Calculations on the (001) surface of NbHfO4 [I41/a] (7.8 Å film) with WC yield a D(E) averaged from about 0.2 eV below to about 0.2 eV above E_F of 0.844 states/eV per atom. Calculations on the (110) surface of C11b Ni2Ta (4.5 Å film) with DFT-PBEsol yield a D(E) averaged from about 0.2 eV below to about 0.2 eV above E_F of 0.658 states/eV per atom. Calculations on the (100) surface of InSn [C2/m] (10.8 Å film) with DFT-PBE yield a D(E) averaged from about 0.2 eV below to about 0.2 eV above E_F of 0.469 states/eV per atom. With DFT-PBE, we obtain for the (010) surface of CoZr2P [P21/m] (3.6 Å film) a D(E) averaged from about 0.2 eV below to about 0.2 eV above E_F of 1.011 states/eV per atom. With DFT (r2SCAN), we obtain for the (10-10) surface of C14 ZrAl2 [P63/mmc] (4.6 Å film) a D(E) averaged from about 0.2 eV below to about 0.2 eV above E_F of 0.809 states/eV per atom. With DFT (LDA), we obtain for the (010) surface of Al3Ir [C2/m] (5.8 Å film) a D(E) averaged from about 0.2 eV below to about 0.2 eV above E_F of 0.441 states/eV per atom. With revPBE, we obtain for the (100) surface of WGeSi [I4mm] (6.6 Å film) a D(E) averaged from about 0.2 eV below to about 0.2 eV above E_F of 0.764 states/eV per atom. Calculations on TaNbSi2 [Amm2] with DFT-PBE yield a D(E) averaged from about 0.2 eV below to about 0.2 eV above E_F of 0.387 states/eV per atom and a mean Fermi speed of 6.794 10⁵ m/s. With DFT (r2SCAN), we obtain for the (0001) surface of 4H-Ag [P63/mmc] (7.3 Å film) a D(E) averaged from about 0.2 eV below to about 0.2 eV above E_F of 0.287 states/eV per atom. With DFT-PBEsol, we obtain for the (110) surface of NbTaTiC3 [I4mm] (8.8 Å film) a D(E) averaged from about 0.2 eV below to about 0.2 eV above E_F of 0.249 states/eV per atom. Calculations on the (11-20) surface of palladium(II) selenide [P63/mmc] (7.6 Å film) with DFT (r2SCAN) yield a D(E) averaged from about 0.2 eV below to about 0.2 eV above E_F of 0.554 states/eV per atom. With DFT (r2SCAN), we obtain for the (010) surface of Pd7Se2 [P21/c] (5.3 Å film) a D(E) averaged from about 0.2 eV below to about 0.2 eV above E_F of 0.804 states/eV per atom. Calculations on MoW [Cmmm] with DFT (r2SCAN) yield a D(E) averaged from about 0.2 eV below to about 0.2 eV above E_F of 0.483 states/eV per atom and a mean Fermi speed of 8.201 10⁵ m/s. With DFT-PBEsol, we obtain for the (11-20) surface of Si2CGe [P63mc] (3.4 Å film) a D(E) averaged from about 0.2 eV below to about 0.2 eV above E_F of 0.100 states/eV per atom. Calculations on the (110) surface of purple plague (AuAl2) [Fm-3m] (10.7 Å film) with DFT-PBE (remark: doubtful) yield a D(E) averaged from about 0.2 eV below to about 0.2 eV above E_F of 0.345 states/eV per atom. Calculations on a two-dimensional crystal of WNbS2Se2 [Cm] (2 layers) with PBE+D3(BJ) yield a D(E) averaged from about 0.2 eV below to about 0.2 eV above E_F of 0.546 states/eV per atom.